Task: estimate the G₀W₀@HSE06 result for stannite Cu2ZnSiTe4 in I-42m (start: HSE06).
Answer: smallest vertical gap relative to the band gap Eg, both from HSE06-based G₀W₀ 0.02 eV